Relaxed structures from a DFT study of Bi on Ge's site at the Lomer edge dislocation in Ge (Fd-3m)

They can include metastable forms and reference structures, such as a clean host or a free molecule. Learned potentials proposed many of the starting structures, and made any amorphous part.

The defect in the dipole's cell (BiGe559, charge -1), relaxed in r2SCAN:
560
Lattice="19.962 -20.1924 -2.0262 19.9653 20.1924 1.9898 0 0 16.0607" pbc="T T T"
Ge 20.061 -18.03 -0.015
Ge 22.163 -16.588 -0.019
Ge 18.196 -16.528 -0.007
Ge 20.494 -12.269 -0.017
Ge 24.503 -12.271 -0.023
Ge 16.587 -12.216 -0.014
Ge 12.658 -12.094 -0.012
Ge 10.645 -10.769 -0.01
Ge 14.661 -10.77 -0.013
Ge 18.559 -10.796 -0.015
Ge 22.501 -10.819 -0.02
Ge 26.57 -10.85 -0.024
Ge 8.65 -6.777 -0.008
Ge 12.642 -6.776 -0.011
Ge 16.516 -6.612 -0.013
Ge 20.387 -6.495 -0.017
Ge 24.416 -6.457 -0.02
Ge 28.529 -6.333 -0.013
Ge 32.689 -6.33 -0.018
Ge 10.645 -5.477 -0.01
Ge 6.788 -5.268 -0.007
Ge 14.505 -5.268 -0.012
Ge 18.348 -5.058 -0.017
Ge 22.323 -5.035 -0.021
Ge 26.372 -4.948 -0.024
Ge 34.846 -4.947 -0.034
Ge 9.402 -1.313 -0.009
Ge 11.892 -1.312 -0.01
Ge 5.649 -0.82 -0.004
Ge 15.645 -0.82 -0.014
Ge 1.627 -0.742 0.001
Ge 19.665 -0.743 -0.016
Ge 23.693 -0.686 -0.016
Ge 37.528 -0.684 -0.033
Ge 27.725 -0.511 -0.008
Ge 33.493 -0.507 -0.013
Ge 30.608 -4.889 0.079
Ge 19.693 -19.441 1.99
Ge 22.341 -15.154 1.989
Ge 18.371 -15.12 1.999
Ge 20.404 -13.689 1.994
Ge 24.429 -13.737 1.985
Ge 16.518 -13.588 1.994
Ge 10.646 -9.433 1.998
Ge 14.66 -9.43 1.995
Ge 18.556 -9.402 1.993
Ge 22.498 -9.368 1.988
Ge 26.563 -9.355 1.99
Ge 30.61 -9.329 1.979
Ge 8.634 -8.108 2
Ge 12.656 -8.107 1.996
Ge 16.584 -7.983 1.994
Ge 20.484 -7.923 1.991
Ge 24.498 -7.922 1.987
Ge 28.568 -7.837 1.99
Ge 10.646 -4.176 1.998
Ge 6.875 -3.907 2
Ge 14.421 -3.906 1.996
Ge 18.167 -3.641 1.991
Ge 22.143 -3.602 1.987
Ge 26.247 -3.492 1.986
Ge 34.973 -3.492 1.977
Ge 30.609 -3.244 1.989
Ge 8.875 -2.6 1.998
Ge 12.418 -2.602 1.997
Ge 5.199 -2.219 2.003
Ge 16.095 -2.218 1.993
Ge 20.041 -2.153 1.99
Ge 24.051 -2.105 1.988
Ge 37.168 -2.104 1.971
Ge 28.208 -1.963 1.97
Ge 33.009 -1.963 1.964
Ge 8.282 1.973 2.002
Ge 13.014 1.972 1.996
Ge 4.117 2.116 2.008
Ge 17.175 2.117 1.992
Ge 21.192 2.162 1.99
Ge 25.114 2.245 2.003
Ge 36.103 2.245 1.992
Ge 28.837 2.587 1.971
Ge 32.381 2.586 1.97
Ge 10.647 3.242 1.999
Ge 6.311 3.499 2.003
Ge 14.982 3.5 1.995
Ge 19.09 3.605 1.992
Ge 23.056 3.665 1.997
Ge 26.83 3.893 1.981
Ge 34.387 3.894 1.977
Ge 30.609 4.164 1.977
Ge 8.623 7.828 2.001
Ge 12.672 7.829 1.998
Ge 16.754 7.92 1.994
Ge 20.762 7.925 1.989
Ge 24.669 7.976 1.984
Ge 28.598 8.098 1.982
Ge 10.647 9.336 2.001
Ge 14.687 9.343 1.997
Ge 18.754 9.374 1.992
Ge 22.697 9.397 1.986
Ge 26.594 9.421 1.984
Ge 24.743 13.58 1.985
Ge 16.841 13.738 1.996
Ge 20.871 13.697 1.991
Ge 22.909 15.133 1.985
Ge 18.935 15.159 1.99
Ge 20.056 -18.034 3.997
Ge 22.158 -16.59 3.994
Ge 18.178 -16.548 3.998
Ge 20.498 -12.263 3.999
Ge 24.501 -12.275 3.996
Ge 16.584 -12.216 4.002
Ge 12.657 -12.095 4.004
Ge 26.567 -10.855 3.994
Ge 10.644 -10.77 4.006
Ge 14.659 -10.77 4.002
Ge 18.557 -10.797 4
Ge 22.504 -10.817 3.996
Ge 8.649 -6.777 4.007
Ge 12.643 -6.775 4.004
Ge 16.518 -6.611 4.002
Ge 20.393 -6.494 3.997
Ge 24.426 -6.454 3.992
Ge 28.557 -6.303 3.988
Ge 32.663 -6.304 3.983
Ge 10.645 -5.478 4.005
Ge 6.786 -5.268 4.008
Ge 14.507 -5.268 4.003
Ge 18.354 -5.059 3.999
Ge 22.333 -5.035 3.995
Ge 26.394 -4.955 3.992
Ge 34.824 -4.955 3.983
Ge 30.61 -4.767 3.995
Ge 9.401 -1.312 4.006
Ge 11.893 -1.312 4.005
Ge 5.642 -0.823 4.011
Ge 15.652 -0.821 4
Ge 1.614 -0.745 4.013
Ge 19.681 -0.746 3.998
Ge 23.714 -0.692 3.997
Ge 37.505 -0.69 3.98
Ge 27.817 -0.554 3.988
Ge 33.401 -0.553 3.98
Ge 7.869 0.556 4.009
Ge 13.425 0.556 4.003
Ge 3.768 0.695 4.013
Ge 17.526 0.698 3.998
Ge 21.562 0.752 3.995
Ge 25.587 0.829 3.992
Ge 35.631 0.83 3.981
Ge 29.361 1.305 3.985
Ge 31.856 1.306 3.984
Ge 10.648 4.778 4.007
Ge 6.442 4.96 4.011
Ge 14.853 4.96 4.003
Ge 18.914 5.039 3.999
Ge 22.883 5.072 4.002
Ge 26.748 5.259 3.987
Ge 34.471 5.259 3.983
Ge 30.61 5.466 3.985
Ge 8.597 6.311 4.009
Ge 12.697 6.31 4.006
Ge 16.825 6.456 4.002
Ge 20.85 6.504 4.001
Ge 24.735 6.605 3.992
Ge 28.613 6.766 3.989
Ge 32.606 6.767 3.985
Ge 14.695 10.837 4.011
Ge 18.758 10.826 3.999
Ge 22.701 10.79 3.995
Ge 26.596 10.762 3.992
Ge 24.673 12.209 3.992
Ge 16.759 12.273 4.002
Ge 20.773 12.269 3.997
Ge 12.689 12.355 4.011
Ge 19.116 16.593 3.998
Ge 23.093 16.55 3.995
Ge 21.219 18.039 3.996
Ge 19.693 -19.441 6.004
Ge 22.338 -15.158 6.002
Ge 18.369 -15.122 5.998
Ge 20.403 -13.692 5.999
Ge 24.425 -13.743 5.999
Ge 16.517 -13.589 6.009
Ge 10.646 -9.433 6.013
Ge 14.661 -9.429 6.009
Ge 18.558 -9.402 6.007
Ge 22.502 -9.367 6.003
Ge 26.57 -9.346 5.998
Ge 30.61 -9.329 5.995
Ge 8.633 -8.108 6.015
Ge 12.657 -8.106 6.011
Ge 16.586 -7.983 6.009
Ge 20.487 -7.922 6.005
Ge 24.502 -7.919 6.001
Ge 28.581 -7.822 5.996
Ge 10.647 -4.176 6.013
Ge 6.873 -3.906 6.015
Ge 14.422 -3.905 6.011
Ge 18.172 -3.641 6.006
Ge 22.151 -3.601 6.003
Ge 26.26 -3.494 5.999
Ge 34.959 -3.492 5.991
Ge 30.61 -3.232 5.995
Ge 8.875 -2.6 6.013
Ge 12.419 -2.602 6.012
Ge 5.197 -2.22 6.018
Ge 16.098 -2.219 6.008
Ge 20.047 -2.153 6.005
Ge 24.063 -2.11 6.004
Ge 37.156 -2.109 5.986
Ge 28.229 -1.965 5.998
Ge 32.989 -1.965 5.991
Ge 8.28 1.971 6.016
Ge 13.015 1.971 6.01
Ge 4.112 2.113 6.021
Ge 17.182 2.113 6.006
Ge 21.198 2.157 6.002
Ge 25.148 2.222 6
Ge 36.069 2.224 5.989
Ge 28.836 2.593 5.995
Ge 32.382 2.592 5.995
Ge 10.647 3.24 6.014
Ge 6.308 3.496 6.017
Ge 14.985 3.497 6.01
Ge 19.097 3.604 6.005
Ge 23.073 3.645 6.002
Ge 26.833 3.9 5.997
Ge 34.383 3.901 5.993
Ge 30.609 4.167 5.995
Ge 8.624 7.829 6.016
Ge 12.67 7.83 6.013
Ge 16.756 7.918 6.012
Ge 20.757 7.932 6.004
Ge 24.671 7.975 6
Ge 28.599 8.096 5.997
Ge 10.647 9.341 6.013
Ge 14.689 9.338 6.015
Ge 18.751 9.377 6.006
Ge 22.698 9.395 6.002
Ge 26.595 9.421 5.999
Ge 24.74 13.581 5.999
Ge 16.833 13.74 6.009
Ge 20.865 13.699 6.004
Ge 22.904 15.133 6.002
Ge 18.925 15.158 6.005
Ge 20.06 -18.031 8.01
Ge 22.162 -16.59 8.008
Ge 18.195 -16.529 8.003
Ge 20.492 -12.27 8.01
Ge 24.5 -12.276 8.004
Ge 16.586 -12.217 8.016
Ge 12.657 -12.094 8.018
Ge 26.567 -10.856 8.001
Ge 10.644 -10.77 8.02
Ge 14.66 -10.771 8.016
Ge 18.558 -10.798 8.014
Ge 22.499 -10.822 8.008
Ge 8.65 -6.777 8.023
Ge 12.643 -6.775 8.019
Ge 16.519 -6.611 8.016
Ge 20.393 -6.494 8.012
Ge 24.426 -6.453 8.008
Ge 28.557 -6.304 8.006
Ge 32.663 -6.303 8.002
Ge 10.645 -5.477 8.021
Ge 6.786 -5.268 8.023
Ge 14.507 -5.268 8.018
Ge 18.354 -5.059 8.014
Ge 22.333 -5.036 8.011
Ge 26.395 -4.955 8.007
Ge 34.824 -4.954 7.998
Ge 30.609 -4.767 7.994
Ge 9.402 -1.313 8.021
Ge 11.893 -1.313 8.02
Ge 5.642 -0.821 8.026
Ge 15.652 -0.821 8.015
Ge 1.613 -0.745 8.028
Ge 19.68 -0.747 8.013
Ge 23.714 -0.691 8.009
Ge 37.505 -0.69 7.993
Ge 27.817 -0.554 8.009
Ge 33.401 -0.553 8.002
Ge 7.87 0.555 8.024
Ge 13.423 0.556 8.017
Ge 3.767 0.696 8.028
Ge 17.526 0.697 8.013
Ge 21.56 0.753 8.01
Ge 25.586 0.829 8.009
Ge 35.631 0.829 7.997
Ge 29.361 1.305 8.005
Ge 31.856 1.305 8.005
Ge 10.648 4.775 8.021
Ge 6.442 4.96 8.024
Ge 14.852 4.961 8.016
Ge 18.917 5.034 8.012
Ge 22.883 5.072 8.001
Ge 26.749 5.257 8.008
Ge 34.47 5.259 8.003
Ge 30.61 5.466 8.005
Ge 8.599 6.309 8.021
Ge 12.695 6.312 8.019
Ge 16.83 6.449 8.015
Ge 20.85 6.503 8.006
Ge 24.737 6.603 8.007
Ge 28.612 6.765 8.005
Ge 32.606 6.766 8.001
Ge 14.687 10.848 8.018
Ge 18.755 10.826 8.015
Ge 22.698 10.792 8.008
Ge 26.595 10.762 8.006
Ge 24.671 12.209 8.007
Ge 16.755 12.275 8.016
Ge 20.769 12.271 8.011
Ge 12.675 12.371 8.02
Ge 19.108 16.593 8.013
Ge 23.088 16.552 8.01
Ge 21.212 18.039 8.011
Ge 19.708 -19.44 10.017
Ge 22.34 -15.156 10.017
Ge 18.367 -15.125 10.02
Ge 20.401 -13.693 10.019
Ge 24.428 -13.739 10.014
Ge 16.518 -13.587 10.024
Ge 10.646 -9.434 10.028
Ge 14.661 -9.43 10.024
Ge 18.556 -9.403 10.021
Ge 22.497 -9.37 10.015
Ge 26.564 -9.356 10.005
Ge 30.61 -9.329 10.01
Ge 8.634 -8.109 10.03
Ge 12.656 -8.108 10.026
Ge 16.584 -7.984 10.023
Ge 20.483 -7.924 10.019
Ge 24.497 -7.923 10.013
Ge 28.568 -7.837 10.003
Ge 10.647 -4.176 10.029
Ge 6.875 -3.906 10.03
Ge 14.421 -3.906 10.026
Ge 18.167 -3.642 10.021
Ge 22.143 -3.602 10.017
Ge 26.246 -3.492 10.012
Ge 34.973 -3.491 10.004
Ge 30.608 -3.245 10
Ge 8.875 -2.6 10.029
Ge 12.419 -2.602 10.028
Ge 5.199 -2.219 10.033
Ge 16.095 -2.217 10.024
Ge 20.041 -2.154 10.021
Ge 24.051 -2.104 10.019
Ge 37.167 -2.105 10.002
Ge 28.208 -1.962 10.026
Ge 33.008 -1.963 10.019
Ge 8.281 1.972 10.031
Ge 13.014 1.972 10.024
Ge 4.117 2.115 10.034
Ge 17.176 2.116 10.019
Ge 21.193 2.16 10.017
Ge 25.114 2.245 9.998
Ge 36.102 2.244 9.988
Ge 28.837 2.586 10.021
Ge 32.381 2.586 10.018
Ge 10.647 3.24 10.027
Ge 6.311 3.498 10.031
Ge 14.983 3.499 10.023
Ge 19.092 3.604 10.021
Ge 23.057 3.665 10.007
Ge 26.831 3.892 10.014
Ge 34.387 3.894 10.009
Ge 30.609 4.163 10.013
Ge 8.624 7.827 10.028
Ge 12.671 7.829 10.026
Ge 16.757 7.916 10.019
Ge 20.763 7.924 10.017
Ge 24.669 7.975 10.014
Ge 28.598 8.097 10.012
Ge 10.647 9.34 10.028
Ge 14.69 9.337 10.021
Ge 18.755 9.372 10.02
Ge 22.697 9.396 10.015
Ge 26.594 9.42 10.013
Ge 24.74 13.581 10.014
Ge 16.833 13.741 10.024
Ge 20.865 13.699 10.019
Ge 22.904 15.133 10.017
Ge 18.925 15.159 10.021
Ge 30.608 -4.888 11.91
Ge 20.061 -18.032 12.027
Ge 22.163 -16.589 12.025
Ge 18.187 -16.54 12.028
Ge 20.495 -12.268 12.027
Ge 24.502 -12.273 12.022
Ge 16.586 -12.216 12.032
Ge 12.659 -12.094 12.034
Ge 26.569 -10.851 12.019
Ge 10.645 -10.771 12.036
Ge 14.661 -10.77 12.032
Ge 18.559 -10.797 12.03
Ge 22.501 -10.819 12.024
Ge 8.65 -6.777 12.037
Ge 12.642 -6.776 12.033
Ge 16.516 -6.612 12.031
Ge 20.387 -6.496 12.025
Ge 24.416 -6.458 12.019
Ge 28.529 -6.331 12.007
Ge 32.69 -6.332 12.003
Ge 10.645 -5.478 12.036
Ge 6.788 -5.268 12.038
Ge 14.505 -5.268 12.033
Ge 18.348 -5.058 12.03
Ge 22.323 -5.035 12.026
Ge 26.371 -4.948 12.022
Ge 34.845 -4.948 12.014
Ge 9.402 -1.312 12.036
Ge 11.893 -1.312 12.035
Ge 5.648 -0.821 12.04
Ge 15.645 -0.82 12.03
Ge 1.628 -0.743 12.042
Ge 19.667 -0.743 12.025
Ge 23.693 -0.687 12.024
Ge 37.527 -0.684 12.006
Ge 27.724 -0.51 12.004
Ge 33.492 -0.508 11.996
Ge 7.873 0.556 12.038
Ge 13.422 0.557 12.033
Ge 3.776 0.698 12.042
Ge 17.518 0.701 12.026
Ge 21.548 0.753 12.024
Ge 25.542 0.864 12
Ge 35.677 0.863 11.989
Ge 29.354 1.284 12.028
Ge 31.864 1.286 12.027
Ge 10.647 4.777 12.035
Ge 6.441 4.959 12.039
Ge 14.852 4.959 12.031
Ge 18.915 5.038 12.028
Ge 22.886 5.067 12.023
Ge 26.746 5.258 12.019
Ge 34.473 5.259 12.015
Ge 30.61 5.47 12.018
Ge 8.597 6.31 12.037
Ge 12.696 6.31 12.033
Ge 16.825 6.455 12.031
Ge 20.852 6.5 12.026
Ge 24.734 6.605 12.022
Ge 28.611 6.766 12.019
Ge 32.608 6.767 12.015
Ge 14.696 10.837 12.026
Ge 18.759 10.824 12.027
Ge 22.7 10.79 12.022
Ge 26.596 10.761 12.021
Ge 24.673 12.209 12.021
Ge 16.759 12.272 12.029
Ge 20.773 12.269 12.025
Ge 12.689 12.354 12.026
Ge 19.115 16.593 12.029
Ge 23.093 16.551 12.025
Ge 21.218 18.039 12.026
Ge 19.708 -19.439 14.038
Ge 22.341 -15.156 14.033
Ge 18.368 -15.125 14.038
Ge 20.402 -13.693 14.035
Ge 24.429 -13.738 14.03
Ge 16.519 -13.587 14.039
Ge 10.646 -9.433 14.043
Ge 14.661 -9.43 14.04
Ge 18.558 -9.402 14.038
Ge 22.499 -9.369 14.032
Ge 26.566 -9.348 14.028
Ge 30.61 -9.339 14.025
Ge 8.633 -8.108 14.045
Ge 12.657 -8.107 14.041
Ge 16.585 -7.983 14.039
Ge 20.485 -7.921 14.035
Ge 24.498 -7.919 14.031
Ge 28.58 -7.835 14.026
Ge 10.647 -4.176 14.043
Ge 6.882 -3.907 14.046
Ge 14.413 -3.907 14.041
Ge 18.146 -3.64 14.037
Ge 22.091 -3.602 14.032
Ge 26.11 -3.497 14.03
Ge 35.104 -3.49 14.02
Bi 30.61 -3.087 14.025
Ge 8.879 -2.6 14.044
Ge 12.416 -2.601 14.043
Ge 5.213 -2.218 14.048
Ge 16.082 -2.219 14.039
Ge 20.009 -2.148 14.035
Ge 23.978 -2.111 14.035
Ge 37.244 -2.109 14.016
Ge 27.938 -1.875 14.028
Ge 33.282 -1.869 14.022
Ge 8.281 1.972 14.046
Ge 13.014 1.972 14.04
Ge 17.177 2.115 14.035
Ge 21.194 2.159 14.033
Ge 25.131 2.234 14.03
Ge 36.087 2.235 14.02
Ge 28.839 2.592 14.026
Ge 32.38 2.592 14.025
Ge 10.646 3.242 14.044
Ge 6.31 3.498 14.047
Ge 14.983 3.499 14.04
Ge 19.092 3.604 14.036
Ge 23.065 3.654 14.033
Ge 26.832 3.897 14.027
Ge 34.386 3.897 14.023
Ge 30.609 4.168 14.025
Ge 8.623 7.828 14.044
Ge 12.671 7.828 14.041
Ge 16.753 7.921 14.038
Ge 20.761 7.926 14.033
Ge 24.668 7.976 14.03
Ge 28.597 8.097 14.027
Ge 10.647 9.337 14.041
Ge 14.686 9.343 14.04
Ge 18.753 9.374 14.035
Ge 22.696 9.397 14.031
Ge 26.594 9.421 14.029
Ge 24.743 13.58 14.029
Ge 16.842 13.737 14.036
Ge 20.871 13.697 14.032
Ge 22.909 15.134 14.033
Ge 18.935 15.159 14.037
Ge 4.117 2.115 14.052
Ge 13.421 0.557 16.049
Ge 17.517 0.701 16.045
Ge 21.546 0.753 16.044
Ge 29.353 1.284 16.024
Ge 31.864 1.286 16.024
Ge 14.852 4.961 16.047
Ge 18.915 5.037 16.044
Ge 22.886 5.068 16.041
Ge 26.747 5.258 16.036
Ge 34.473 5.259 16.032
Ge 30.611 5.47 16.033
Ge 16.826 6.455 16.046
Ge 20.852 6.501 16.041
Ge 24.735 6.605 16.037
Ge 28.611 6.766 16.036
Ge 32.608 6.767 16.031
Ge 14.691 10.846 16.048
Ge 18.758 10.824 16.044
Ge 22.699 10.792 16.039
Ge 26.595 10.761 16.037
Ge 24.672 12.209 16.037
Ge 16.759 12.274 16.046
Ge 20.771 12.272 16.041
Ge 12.675 12.358 16.05
Ge 19.17 16.591 16.044
Ge 23.114 16.551 16.04
Ge 21.251 18.044 16.042
Ge 7.873 0.557 16.055
Ge 3.776 0.699 16.061
Ge 25.542 0.864 16.062
Ge 35.678 0.864 16.051
Ge 10.648 4.778 16.052
Ge 6.442 4.961 16.056
Ge 8.597 6.312 16.053
Ge 12.697 6.313 16.05
